First-principles data

We ran HSE06 on V_Ge (q = 0) (site 3 of 6) in Ge11C (C2) (24-atom cell) and found that its calculated energy gap between occupied and unoccupied states is 0.081 eV.
We ran PBEsol on KInS (Cmcm) and found that its atomic volume is 29 A^3/atom.
When a (110) film of W2PtPd3 (about 9 Å thick (on the ordered crystal's own axes), with Ag for the outermost Pd) is calculated with PBEsol, the avg. NN distance rNN is 2.621 Å, the height difference Δz between the highest and lowest atoms is 7.373 Å and the first-neighbor distance from a substitutional site to the film's host atoms is 2.699 Å.
When a (110)-oriented surface of TaAu2Cu (P4mm) (8.1 Å film) is calculated with r2SCAN, the specific surface energy is 1.7 J/m^2.